First-principles data

According to r2SCAN, Zn3TeO6 (No. 15) has a formation energy of -1.47 eV/atom. At the r2SCAN+DMFT at 600 K with a fixed double counting, paramagnetic level, Sr3Lu2Fe2Nb2As2N6S (Immm) shows a paramagnet's gap by DMFT of 0.0 eV, a largest instantaneous local moment along one axis by DMFT of 2.33 μB and a paramagnet's largest lasting local moment along one axis by DMFT of 1.51 μB. According to r2SCAN+rVV10, Cu2SnTaTe5 (No. 13) has a density of 6.84 g/cm³, an energy above competing phases of 49 meV/atom, a cohesive energy of 3.86 eV/atom and a states at Fermi level of 0.20 per eV per atom. According to r2SCAN+rVV10, NbSbSe4 (No. 36) has a volume of 24.1 Å³/atom. According to r2SCAN, the (100) surface of Be2GaAl5Si2N10 (P21) has a surface energy of 2.07 J/m2. At the r2SCAN level, GaAlBN3 (P21) shows a volume of 9.7 Å³/atom. According to r2SCAN, BaFeTe3 (No. 1) has a volume of 36.2 Å³/atom. At the r2SCAN+rVV10 level, TaNF2 (No. 113) shows a volume of 12.1 Å³/atom. At the r2SCAN level, B2 HfCo (Pm-3m) shows a shear modulus of 85 GPa and a Young's modulus of 216 GPa. According to r2SCAN+U, V2SiO4 (No. 70) has a largest atomic moment of 2.20 μB, a magnetisation of 0.00 T and a lead of parallel spins over the best other order of -106 meV per magnetic atom. At the r2SCAN+U level, Ba2Ni2O5 (No. 155) shows a density of 4.69 g/cm³. At the r2SCAN level, Cr2W2O9 (No. 167) shows a shear modulus of 126 GPa and a Young's modulus of 314 GPa. According to PBEsol, the (201) CuAl surface (No. 198) has a work function of 4.55 eV. At the r2SCAN+U level, ZnNiFe4O8 (No. 216) shows a shear modulus of 60 GPa and a Young's modulus of 162 GPa. According to r2SCAN+U, HoCdMnScO6 (No. 2) (remark: 4f moments left out) has a net magnetic moment of 0.00 μB/atom. According to r2SCAN+U, MnP2O7 (No. 205) has a volume of 12.2 Å³/atom. According to r2SCAN+U, CoF3 (No. 12) has a shear modulus of 26 GPa and a Young's modulus of 64 GPa. At the r2SCAN level, Sc7Ni3P3S5 (No. 160) shows a net magnetic moment of 0.00 μB/atom. According to r2SCAN+rVV10, ZnGaSnSb3 (No. 4) has a density of 5.68 g/cm³, an energy above competing phases of 16 meV/atom and a cohesive energy of 2.87 eV/atom. According to r2SCAN+rVV10, V3PdSb3 (No. 12) has a formation energy of -0.27 eV/atom. According to r2SCAN, MoCrRh5Pt (No. 38) has a shear modulus of 113 GPa and a Young's modulus of 297 GPa. According to r2SCAN, MgCu2Ag (No. 148) has a volume of 15.0 Å³/atom. According to r2SCAN, RuAl2Sn4 (C2) has a formation energy of -0.30 eV/atom. According to r2SCAN+U, FeP3O9 (Cc) has a formation energy of -2.30 eV/atom.